Simulation summary

* Ba2Cu3P4 (Ibam), r2SCAN structure, axes c < a < b: DFT (r2SCAN) ballistic conductance per area (across the (001) plane) 0.252 ×10¹⁵ S/m², ballistic conductance per area (across the (100) plane) 0.275 ×10¹⁵ S/m², ballistic conductance per area (across the (010) plane) 0.217 ×10¹⁵ S/m², ballistic conductance per area (across the (110) plane) 0.266 ×10¹⁵ S/m², ballistic conductance per area (across the (101) plane) 0.277 ×10¹⁵ S/m², ballistic conductance per area (across the (011) plane) 0.239 ×10¹⁵ S/m²
* Si(100)-(2×1), with one F on each dimer atom, etch step F2(g) → F (on a further Si) + F (on its neighbour Ge and a further Si), with the surface's Ge-Si parted (the first reaction of F2 near the Si-Ge back bond of (*Ge)(*Si)SiF2; once the site has reacted with 1 F2; Ge in place of one of the site's Si neighbours), 1.18 nm² cell: rev-vdW-DF2//r²SCAN+rVV10 (remark: r2SCAN+rVV10 missed its lab check on barriers; another bond may react more easily; the saddle may be that of another motion) activation barrier (from the adsorbed state) 0.03 eV, transition-state energy (relative to the separated reactants) -0.08 eV, reverse barrier 5.43 eV, overall barrier (largest rise from any state to a later one) 0.03 eV
* GB diffusion of Cd in the Σ5 (310)[001] symmetric tilt GB of fcc Cu: DFT (r2SCAN) (remark: this method missed its lab check) energy of the substitutional Cd above the most stable state of Cd there 0.00 eV, energy of the pair of substitutional Cd and a vacancy on Cu sites above the most stable state of Cd there 0.42 eV, energy of the Cd interstitial or interstitialcy above the most stable state of Cd there 0.24 eV
* amorphous SiO₂ surface bearing 1.4 free OH groups per square nanometer, etch step (*O)3SiF + H2O(g) → (*O)2SiF(OH) + *OH (H2O breaking the Si-O back bond), site: Si, initial bonds: F 1.58 Å, O 1.62 Å, O 1.64 Å, O 1.66 Å, bond broken: 1.66 Å, cell area: 1.45 nm²: HSE06-D3(BJ)//r²SCAN+rVV10 (remark: r2SCAN+rVV10 missed its lab check on barriers; a higher saddle may lie on the way; one patch of a glass that a learned potential made; one site of one small amorphous model; the surface is metastable, as it has a lower form) activation barrier (from the adsorbed state) 0.72 eV, transition-state energy (relative to the separated reactants) 0.04 eV, reverse barrier 1.77 eV